KRhTe2 in #166 by DFT-PBEsol -> shear modulus (Hill average) 23.50 GPa, Young's modulus (Hill average) 60.02 GPa, elastic constant C11 103.9 GPa, elastic constant C12 32.64 GPa, elastic constant C13 26.80 GPa
ordered LiAlTe1.5Se0.5 in #5 by PET-OMAD-S (machine-learned potential) -> shear modulus (Hill average) 13.22 GPa, Young's modulus (Hill average) 34.70 GPa, highest zone-centre vibration of the computed cell 354.3 cm⁻¹, energy of mixing from LiAlSe2 and LiAlTe2 in the I-42d structure 6.046 meV/atom, Poisson's ratio (Hill average) 0.313, longitudinal speed of sound in a polycrystal 3.494 km/s